Computed values

r2SCAN meta-GGA predicts that TiFe4Al (#216) has a ħω_p (intraband, unscreened) of 3.63 eV, a lowest plasmon energy of 16.61 eV, a plasmonic FOM (−Re ε/Im ε) at 633 nm of 0.08, a solar energy absorption of an opaque layer of 39 %, a VLT (10 nm film) of 20 % and a ⟨ε_2^inter⟩ (800–2500 nm) of 50.

r2SCAN meta-GGA predicts that ScZrAl2 (#65) has a ħω_p (intraband, unscreened) of 3.90 eV, a minimum unscreened plasma energy over polarizations of 3.76 eV, a lowest plasmon energy of 15.27 eV, a plasmonic FOM (−Re ε/Im ε) at 633 nm of 0.07, a solar energy absorption of an opaque layer of 44 % and a VLT (10 nm film) of 27 %.

r2SCAN meta-GGA predicts that TaPdPt (Ama2) has a ħω_p (intraband, unscreened) of 4.18 eV, a minimum unscreened plasma energy over polarizations of 4.10 eV, a lowest plasmon energy of 11.85 eV, a solar energy absorption of an opaque layer of 52 %, a VLT (10 nm film) of 21 % and a spectral width of the hyperbolic regime of 0.00 eV.

r2SCAN meta-GGA gives SrAgIn4 (#63) a ħω_p (intraband, unscreened) of 4.62 eV, a minimum unscreened plasma energy over polarizations of 4.18 eV, a lowest plasmon energy of 11.03 eV, a plasmonic FOM (−Re ε/Im ε) at 633 nm of 0.86, a solar energy absorption of an opaque layer of 26 % and a VLT (10 nm film) of 21 %.

r2SCAN meta-GGA gives La3Pt4Ge2 (#12) a ħω_p (intraband, unscreened) of 2.92 eV, a minimum unscreened plasma energy over polarizations of 2.22 eV, a lowest plasmon energy of 12.67 eV, a plasmonic FOM (−Re ε/Im ε) at 633 nm of 0.37, a solar energy absorption of an opaque layer of 44 % and a VLT (10 nm film) of 40 %.

r2SCAN meta-GGA predicts that La3Au4Zn4 (#71) has a ħω_p (intraband, unscreened) of 4.30 eV, a minimum unscreened plasma energy over polarizations of 3.30 eV, a lowest plasmon energy of 11.87 eV, a plasmonic FOM (−Re ε/Im ε) at 633 nm of 0.65, a solar energy absorption of an opaque layer of 33 % and a VLT (10 nm film) of 34 %.

r2SCAN meta-GGA gives ScZr2Al6 (P6/mmm) a ħω_p (intraband, unscreened) of 4.35 eV, a minimum unscreened plasma energy over polarizations of 2.70 eV, a lowest plasmon energy of 16.18 eV, a solar energy absorption of an opaque layer of 46 %, a VLT (10 nm film) of 27 % and a spectral width of the hyperbolic regime of 0.00 eV.

r2SCAN meta-GGA predicts that Ca2Rh2O7 (#227) has a ħω_p (intraband, unscreened) of 1.51 eV, a lowest plasmon energy of 11.68 eV, a solar energy absorption of an opaque layer of 65 %, a VLT (10 nm film) of 79 % and a ⟨ε_2^inter⟩ (800–2500 nm) of 13.

r2SCAN meta-GGA predicts that Ni3CuGe (Cmcm) has a ħω_p (intraband, unscreened) of 5.04 eV, a minimum unscreened plasma energy over polarizations of 4.51 eV, a lowest plasmon energy of 17.42 eV, a plasmonic FOM (−Re ε/Im ε) at 633 nm of 0.34, a solar energy absorption of an opaque layer of 37 % and a VLT (10 nm film) of 29 %.

r2SCAN meta-GGA predicts that YZrP2 (R-3m) has a ħω_p (intraband, unscreened) of 5.00 eV, a minimum unscreened plasma energy over polarizations of 4.84 eV, a lowest plasmon energy of 17.54 eV, a solar energy absorption of an opaque layer of 54 %, a VLT (10 nm film) of 44 % and a spectral width of the hyperbolic regime of 0.00 eV.

r2SCAN meta-GGA gives TaV3Mn4 (Pmmm) a ħω_p (intraband, unscreened) of 4.62 eV, a minimum unscreened plasma energy over polarizations of 4.25 eV, a lowest plasmon energy of 16.50 eV, a solar energy absorption of an opaque layer of 45 %, a VLT (10 nm film) of 23 % and a spectral width of the hyperbolic regime of 0.00 eV.

r2SCAN meta-GGA predicts that Zr2Ni7 (#12) has a ħω_p (intraband, unscreened) of 3.30 eV, a minimum unscreened plasma energy over polarizations of 3.09 eV, a lowest plasmon energy of 14.43 eV, a plasmonic FOM (−Re ε/Im ε) at 633 nm of 0.28, a solar energy absorption of an opaque layer of 36 % and a VLT (10 nm film) of 20 %.